Computed values

[r2SCAN+rVV10] single-layer tungsten disulfide covered by titanium dioxide (112) [I41/amd] (remark: carriers leaked into the film; it rests on a soft mode; an idealized interface; this method failed its lab check): inverse areal capacitance of the interface with ions free to relax = 14.1 m²/F, added EOT (electronic + ionic response) = 4.9 angstrom
[r2SCAN+rVV10] tungsten disilicide (001) [I4/mmm] covered by magnesium fluoride (100) [P42/mnm] (remark: an idealized interface; this method failed its lab check): inverse areal capacitance of the interface with ions free to relax = -2.3 m²/F, added EOT (electronic + ionic response) = -0.8 angstrom
[r2SCAN+rVV10] amorphous SiO2 on 3C-SiC(001), slab 3 of 3 (remark: an idealized interface; not checked against measurements): inverse areal capacitance of the interface with ions free to relax = 7.0 m²/F, added EOT (electronic + ionic response) = 2.4 angstrom
[r2SCAN+rVV10] titanium carbide (100) [Fm-3m] covered by aluminum nitride (10-10) [P63mc] (remark: an idealized interface; this method failed its lab check): inverse areal capacitance of the interface with ions free to relax = -0.8 m²/F, added EOT (electronic + ionic response) = -0.3 angstrom
[r2SCAN+rVV10] cobalt(10-11) [P63/mmc] covered by tellurium dioxide (101) [P41212] (remark: an idealized interface; this method failed its lab check): inverse areal capacitance of the interface with ions free to relax = -1.5 m²/F, added EOT (electronic + ionic response) = -0.5 angstrom
[r2SCAN+rVV10] aluminum(100) [Fm-3m] covered by yttrium oxyfluoride (0001) [R-3m] (remark: an idealized interface; this method failed its lab check): inverse areal capacitance of the interface with ions free to relax = 1.6 m²/F, added EOT (electronic + ionic response) = 0.6 angstrom
[r2SCAN+rVV10] SRO(010) [Pnma] covered by alumina(100) [C2/m] (remark: an idealized interface; this method failed its lab check): inverse areal capacitance of the interface with ions free to relax = 2.0 m²/F, added EOT (electronic + ionic response) = 0.7 angstrom
[r2SCAN+rVV10] copper(100) [Fm-3m] covered by Zr3GeO8(001) [I-42m] (remark: an idealized interface; this method failed its lab check): inverse areal capacitance of the interface with ions free to relax = 0.9 m²/F, added EOT (electronic + ionic response) = 0.3 angstrom
[r2SCAN+rVV10] palladium(100) [Fm-3m] covered by lead zirconate (001) [Pbam] (distorted by relaxation) (remark: it rests on a soft mode; an idealized interface; this method failed its lab check): inverse areal capacitance of the interface with ions free to relax = 0.3 m²/F, added EOT (electronic + ionic response) = 0.1 angstrom
[r2SCAN+rVV10] Pm-3m LaAlO3(110) on Fm-3m NbN(100) (remark: an idealized interface; this method failed its lab check): inverse areal capacitance of the interface with ions free to relax = -0.3 m²/F, added EOT (electronic + ionic response) = -0.1 angstrom
[r2SCAN+rVV10] silicon(001) covered by silica, model with a dimer (remark: an idealized interface; not checked against measurements): inverse areal capacitance of the interface with ions free to relax = 5.2 m²/F, added EOT (electronic + ionic response) = 1.8 angstrom
[r2SCAN+rVV10] P-3m1 Ca(OH)2(0001) on Fm-3m Al(111) (remark: an idealized interface; this method failed its lab check): inverse areal capacitance of the interface with ions free to relax = 2.7 m²/F, added EOT (electronic + ionic response) = 0.9 angstrom